θ-TaN (P-6m2), (11-20) surface, 8.8 Å film by PBEsol -> vacuum work function 4.51 eV; vs measured: TaN (phase not stated): work function 4.3 eV (film, approximate, gate metal)
ordered Sc0.5In0.125Ga0.25Al0.125N (No. 8) by WC -> V/N 10.7 Å^3/atom